{"formula": "hexagonal GeSe", "sg": "P63/mmc, hexagonal", "xc": "rVV10", "density ρ [g cm⁻³]": 5.209, "mean NN distance [Å]": 2.895, "a [Å]": 3.987, "length of lattice vector c [Å]": 7.020, "minimum nearest-neighbour distance for Ge [Å]": 2.895, "lab value": "GeSe (orthorhombic, Pnma): density 5.52 g/cm³"}
{"formula": "trigonal HfNb5C3Ge3", "sg": "P3m1, trigonal", "xc": "DFT (PBEsol)", "density ρ [g cm⁻³]": 7.344, "mean NN distance [Å]": 2.266, "a [Å]": 3.193, "length of lattice vector c [Å]": 22.98, "avg. 1NN shell distance (Nb site) [Å]": 2.205}
{"formula": "TiPtS2Se2", "sg": "P3m1", "xc": "PBE+D3(BJ)", "density ρ [g cm⁻³]": 6.422, "mean NN distance [Å]": 2.473, "a [Å]": 3.554, "length of lattice vector c [Å]": 10.99, "mean distance d_avg of the 6 nearest atoms from the Ti site [Å]": 2.459}
{"formula": "tetragonal WTeO6", "sg": "P4cc, tetragonal", "xc": "DFT (PBEsol)", "density ρ [g cm⁻³]": 6.407, "mean NN distance [Å]": 1.874, "a [Å]": 5.253, "length of lattice vector c [Å]": 7.654, "mean distance d_avg of the 5 nearest atoms from the Te site [Å]": 1.906}
{"formula": "orthorhombic PtCu2Al", "sg": "Cmmm, orthorhombic", "xc": "DFT (PBE)", "density ρ [g cm⁻³]": 10.58, "mean NN distance [Å]": 2.592, "a [Å]": 5.183, "b lattice parameter [Å]": 7.426, "length of lattice vector c [Å]": 2.848, "mean distance d_avg of the 12 nearest atoms from the Pt site [Å]": 2.690}
{"formula": "orthorhombic Pb2CuO3", "sg": "Immm, orthorhombic", "xc": "DFT (PBEsol)", "density ρ [g cm⁻³]": 9.847, "mean NN distance [Å]": 2.145, "a [Å]": 3.477, "b lattice parameter [Å]": 3.944, "length of lattice vector c [Å]": 12.94, "mean distance d_avg of the 7 nearest atoms from the Pb site [Å]": 2.619}
{"formula": "rhombohedral TiSnO4", "sg": "R-3m, rhombohedral", "xc": "DFT (PBEsol)", "density ρ [g cm⁻³]": 6.339, "mean NN distance [Å]": 2.117, "a [Å]": 3.427, "length of lattice vector c [Å]": 17.82, "mean distance d_avg of the 8 nearest atoms from the Ti site [Å]": 2.108}
{"formula": "Cd2PCl", "sg": "R3m", "xc": "PBE+D3(BJ)", "density ρ [g cm⁻³]": 4.385, "mean NN distance [Å]": 2.538, "a [Å]": 4.310, "length of lattice vector c [Å]": 20.57, "mean distance d_avg of the 4 nearest atoms from the P site [Å]": 2.485}
{"formula": "NbZr3Si2Ge2", "sg": "Pm", "xc": "DFT (PBE)", "density ρ [g cm⁻³]": 6.646, "mean NN distance [Å]": 2.631, "a [Å]": 5.311, "b lattice parameter [Å]": 3.840, "length of lattice vector c [Å]": 6.959, "β angle of the conventional unit cell [deg]": 90.72}
{"formula": "cubic CsGeBr3", "sg": "Pm-3m", "xc": "r2SCAN meta-GGA", "density ρ [g cm⁻³]": 4.357, "mean NN distance [Å]": 2.997, "a [Å]": 5.536, "mean distance d_avg of the 6 nearest atoms from the Ge site [Å]": 2.768}
{"formula": "SnCd3Se2Te2", "sg": "Pm", "xc": "rVV10", "density ρ [g cm⁻³]": 6.492, "mean NN distance [Å]": 2.918, "a [Å]": 4.280, "b lattice parameter [Å]": 4.285, "length of lattice vector c [Å]": 12.12, "β angle of the conventional unit cell [deg]": 90.01}
{"formula": "trigonal Sn5S8Se2", "sg": "P-3m1, trigonal", "case": "P-3m1 order with 20% unlike pairs", "xc": "PBE+D3(BJ)", "density ρ [g cm⁻³]": 4.848, "mean NN distance [Å]": 2.603, "a [Å]": 3.698, "length of lattice vector c [Å]": 29.15}
{"formula": "B1 TaC", "case": "-1.6% biaxial strain in the (001) plane", "xc": "DFT (PBE)", "density ρ [g cm⁻³]": 14.63, "mean NN distance [Å]": 2.204, "minimum distance from C to its nearest neighbors [Å]": 2.204, "longest C–X distance (X = first-shell neighbor) [Å]": 2.255, "out-of-plane strain normal to (001) [%]": 0.687, "lab value": "unstrained TaC (cubic, Fm-3m): density 14.5 g/cm³ (293 K)"}
{"formula": "α-Zr", "sg": "P63/mmc", "xc": "DFT (PBEsol)", "density ρ [g cm⁻³]": 6.733, "mean NN distance [Å]": 3.151, "a [Å]": 3.187, "length of lattice vector c [Å]": 5.115, "mean distance d_avg of the 12 nearest atoms from the Zr site [Å]": 3.169, "lab value": "density 6.49 g/cm³ (hcp, 298 K), a = 3.231 Å (α, hP2)"}
{"formula": "Pb2TiSnO6", "sg": "P4/mmm", "xc": "DFT (PBE)", "density ρ [g cm⁻³]": 8.459, "mean NN distance [Å]": 2.156, "a [Å]": 4.060, "length of lattice vector c [Å]": 8.061, "mean distance d_avg of the 12 nearest atoms from the Pb site [Å]": 2.864}
{"formula": "K2TaBiO6", "sg": "P4/mmm", "xc": "r2SCAN meta-GGA", "density ρ [g cm⁻³]": 6.909, "mean NN distance [Å]": 2.178, "a [Å]": 4.077, "length of lattice vector c [Å]": 8.157, "mean distance d_avg of the 6 nearest atoms from the Bi site [Å]": 2.066}